Calculated properties

1. Sb3GaSe4Te2, neutral Te-on-Sb antisite (next to 6 Se) in a sheet, 20-atom cell: PBE (remark: doubtful) work function 4.39 eV